Computed values

- β-Ga2O3 (C2/m) with F on 5.56% of the O sites (3.2×10²¹ cm⁻³), periodic array of neutral dopants, site beside 3 Ga (1 of them tetrahedral), at the undoped r2SCAN lattice, site symmetry m, no spin-orbit coupling: DFT-r2SCAN (remark: not checked against measurements; another form is close in energy, and other methods may prefer it) EF − EC (rigid-band approximation, undoped host at the same electron concentration) 1.895 eV, electronic density of states at EF from the undoped band structure, rigidly filled with the same number of conduction electrons 3.6e+21 per eV per cm³
- 3C-SiC (F-43m) with Bi on 1.56% of the C sites (7.6×10²⁰ cm⁻³), periodic array of neutral dopants, at the undoped r2SCAN lattice, no spin-orbit coupling: HSE06 on r²SCAN geometries (remark: not checked against measurements) EF − EC (rigid-band approximation, undoped host at the same electron concentration) 0.431 eV, electronic density of states at EF from the undoped band structure, rigidly filled with the same number of conduction electrons 2.8e+21 per eV per cm³